DFT results

When a neutral tellurium-site vacancy (V_Te) (site 2 of 4) in Ba2GeTe5 (space group Cm) (32 atoms per supercell, pure elements as reference) is calculated with HSE06 (remark: doubtful: it includes the strain energy of another functional's geometry), the defect formation energy is 0.13 eV.
We ran r²SCAN+rVV10 on a (001)-oriented surface of CoGa2 (space group Cmcm) (film thickness 12.1 Å) and found that its electronic DOS in a window of about ±0.2 eV centered on the Fermi energy is 0.507 states/eV per atom.
When Ti2Nb2CN3 (space group C2/m) is calculated with r²SCAN+SOC (remark: doubtful: it includes the strain energy of another functional's geometry), the enthalpy of formation is -1.40 eV per atom.
We ran optB88-vdW on H substituting for O (site 4 of 8) in SiO2 (space group C2/m) (1 in 24) (remark: doubtful: it includes the strain energy of another functional's geometry) and found that its energy of substitution is 6.36 eV.
We ran PBEsol on the (110) surface of Ba2CaFeO6 (space group Fm-3m) (8.7 Å film) and found that its computed energy gap is 0.00 eV.
When a zinc-on-aluminum substitution (Zn_Al) in Al2Ga2Rh3 (space group R-3m) (sublattice concentration 1/8) is calculated with HSE06, the energy of substitution is 1.28 eV.
When HfSe4Ta (space group P-1) is calculated with mBEEF, the electronic DOS in a window of about ±0.4 eV centered on the Fermi energy is 0.371 states/eV per atom.
When a (100)-oriented surface of ordered W0.5Mo0.5C (space group Imm2) (film thickness 7.2 Å) is calculated with PET-MAD-S 1.6 (machine-learned potential), the surface energy is 3.75 J/m^2.